First-principles data

We ran DFT (r2SCAN) on Au_In× in Au4 In2 Rb1 [I4/mcm] (relative to the pure elements, supercell of 28 atoms) and found that its energy of formation is 0.65 eV.